Computed values

1. CaGa2O4 (space group Pna2_1, No. 33), Va_O center, Wyck. 4a, frac. coords. 0.09 0.13 0.52, most defect-favoring growth limit: r2SCAN with HSE06 band edges (remark: further charges may be stable) formation energy with Fermi level in mid gap -0.04 eV
2. ZnC2O4 (010) surface (space group P2_1/c, No. 14), 2 O termination above C: DFT (r2SCAN) surface energy 0.25 J/m²
3. Ba2Mg3AgGe4 (space group P-4m2, No. 115), Va_Ge (q = 0) center, 1c site (0.5, 0.5, 0.5), under Ge-rich conditions: DFT (r2SCAN) defect formation energy 0.49 eV
4. BaHfSi3O9 (space group P-6c2, No. 188), Al_Si center: r2SCAN with HSE06 band edges (remark: further charges may be stable) zero phonon line (electron capture at charge 0) 4.73 eV, relaxation energy (electron capture at charge 0) 1.52 eV, mean phonon energy (electron capture at charge 0) 60 meV, lower bound on the Huang Rhys factor (electron capture at charge 0) 25.4, classical barrier to nonradiative capture (electron capture at charge 0) 1.69 eV, emission peak if radiative (electron capture at charge 0) 3.21 eV
5. TiTa3N4 (111) surface (space group Pm-3m, No. 221), TiTa3 termination above 4 N: DFT (r2SCAN) work function 5.06 eV
6. InAsO4·H2O (space group P-1), (001) surface, ending in O over O and InH, from the bulk band edges: hybrid DFT (HSE06) electron affinity 4.36 eV
7. Ag2PtF6 (10-11) surface (space group R-3, No. 148), F termination above Ag, from the bulk band edges: hybrid DFT (HSE06) ionization potential 8.06 eV
8. zincblende ZnS (space group F-43m, No. 216), migration of the As interstitial, charge state +1: hybrid DFT (HSE06) migration barrier (in all three dimensions) 0.82 eV